DFT results

Crystal  Space group  Case  Method  Remark  ΔHf [eV/atom]  experiment
TeP2O6ClF  P3  -  rev-vdW-DF2  -  -1.8  -
Hf3Zr3GaSb2  #189  -  hybrid DFT (HSE06)  doubtful: it includes the strain energy of another functional's geometry  -0.7  -
Ba2AuCu  #160  -  mBEEF  doubtful: it includes the strain energy of another functional's geometry  -0.5  -
HfRh6Al5  Cmmm  -  SevenNet-0 (machine-learned potential)  -  -1.1  -
ordered Sn0.875Ge0.125S0.25Se0.5Te0.25  #107  -  DFT (r2SCAN)  doubtful: it includes the strain energy of another functional's geometry  -0.3  -
MgSnP  #166  -  DFT (PBEsol)  -  -0.3  -
Pb3Sn3Se2Te4  C2/m  -  DFT (PBEsol)  -  -0.4  -
Ti3Nb3GeSi2  P-62m  -  r2SCAN+SOC  doubtful: it includes the strain energy of another functional's geometry  -0.7  -
CaTaNO2  #26  -  DFT (r2SCAN)  -  -2.7  -
stishovite (SiO2)  #136  -  revTPSS  doubtful: it includes the strain energy of another functional's geometry  -2.8  formation enthalpy -874.4 kJ/mol (stishovite, 298 K)
Ni3Sn  I4/mmm  -  DFT (PBEsol)  -  -0.2  Ni3Sn (MgCd3 type, P63/mmc): formation enthalpy -0.267 eV/atom (298 K)
Ti7VC4  #160  -  r2SCAN+SOC  -  -0.8  -
ordered Cd0.25Zn0.75S  #8  -  DFT (PBEsol)  -  -0.8  -
AgPbI3  #36  isolated sheet, 1 layer  DFT (LDA)  doubtful: it includes the strain energy of another functional's geometry  -0.7  -
Nb3Cu2Al4  C2/m  -  SevenNet-l3i5 (machine-learned potential)  -  -0.3  -
MnPdNiGa  I-4m2  -  DFT (LDA)  doubtful: it includes the strain energy of another functional's geometry  -0.2  -
Co8Ga  #139  -  PET-OMat-S (machine-learned potential)  -  0.0  -
La6In2Sb  #189  -  hybrid DFT (HSE06)  doubtful: it includes the strain energy of another functional's geometry  -0.6  -
Hf4BiAsP2  #187  -  hybrid DFT (HSE06)  doubtful: it includes the strain energy of another functional's geometry  -1.1  -
ordered Cd0.6Hg0.4Te  #44  -  hybrid DFT (HSE06)  -  -0.5  -
Lu4SiCCl4  #10  -  PBEsol+D3  -  -1.7  -
SrCa5SeTe5  #8  -  PET-MAD-S 1.6+D3(BJ) (machine-learned potential)  -  -2.0  -
Nb2Co3Al  #194  -  DFT (r2SCAN)  -  -0.2  -
La2Rh2In3  C2/m  -  hybrid DFT (HSE06)  doubtful: it includes the strain energy of another functional's geometry  -0.8  -